DFT results

PbGe₃Sn₈S₈Te₂Se₂ (space group Cm) | DFT (PBEsol) | E_f: -0.35 eV atom⁻¹
Zr₄N (space group Cmce) | PET-OMat-S (machine-learned potential) (remark: without LO-TO splitting) | ω_max(Γ): 522 cm⁻¹
AlNb₄B (space group P4/mcc), neutral B_Al, 24-atom simulation cell, with respect to the elemental phases | SevenNet-0 (machine-learned potential) | defect formation enthalpy ΔHf: 0.11 eV
SiCN₂ (space group Pmn2₁) | DD-PBE0 | calculated energy band gap: 2.88 eV
SnSrLi₂Se₄ (space group I4̄2m), Na_Li, 1/8 substitution | DD-RSH-CAM | calculated largest eigenvalue gap in the neighborhood of the Fermi level: 3.286 eV | calculated energy gap between occupied and unoccupied states: 3.286 eV
molybdenum ditelluride, vanadium dopant on a Mo site in a sheet, 1/12 substitution | r2SCAN+D3(BJ)-ATM (remark: doubtful) | substitution energy: 0.12 eV
Sn₃AlZn₄Sr₂ (space group C222), In_Zn (site 2 of 3), 1/12 substitution | MVS | near-Fermi-level density of states (DOS, window half-width ≈ 0.4 eV): 0.192 states/eV per atom
Sr4In3AuN4 (space group I4mm) | DFT (r2SCAN) | crystal density: 6.513 g/cm³ | mean nearest-neighbour distance: 2.248 Å | a-axis length: 5.374 Å | unit-cell edge length c: 16.74 Å | mean nearest-neighbor distance dNN(In): 2.065 Å | mean nearest-neighbor distance dNN(Au): 2.103 Å
Ni₅Ta (110) (space group C2/m), 12.8 Å thick layer | vdW-DF3-opt2 (remark: doubtful: it includes the strain energy of another functional's geometry) | surface energy: 2.83 J/m2
AgCu₃Hf₄Ge₈ (space group I4̄2m) | GAM (remark: doubtful: it includes the strain energy of another functional's geometry) | mixing energy relative to HfCuGe₂ and HfAgGe₂ in the P4/nmm structure: 17.57 meV/atom
InCu₃Au₂ (101̄0) (space group P6̄2m), 17.0 Å thick layer | hybrid DFT (HSE06) (remark: doubtful: it includes the strain energy of another functional's geometry) | surface energy: 1.01 J/m2
Ru₅TaTi₄ (101) (space group P4/mmm), 12.0 Å thick layer | hybrid DFT (HSE06) | work function Φ: 3.66 eV
ScMg₄Se₅ (space group I4/mmm) | DFT (PBEsol) | near-Fermi-level density of states (DOS, window half-width ≈ 0.2 eV): 0.232 states/eV per atom
calcium orthostannate (space group Pbam), Zn_Sn, 1/4 substitution | DFT (PBEsol) (remark: doubtful: the moment doesn't fit the electron count, so bands are partly filled on this k-mesh) | total magnetic moment per cell: 1.637 Bohr magnetons | largest local spin magnetic moment μ_spin: 0.232 Bohr magnetons
Ir₃VCa₂ (space group P6₃/mmc) | DFT (r2SCAN) | volume per atom: 17.5 Å³ per atom
NiPdHf₂Si₂ (space group R3m) | DFT (r2SCAN) | hole conductivity effective mass (directional harmonic mean): 0.612 m_e | VRH shear modulus G: 78.18 GPa | VRH-averaged elastic modulus E: 201.7 GPa | stiffness matrix element C11: 265.9 GPa | stiffness matrix element C12: 112.0 GPa | stiffness matrix element C13: 100.4 GPa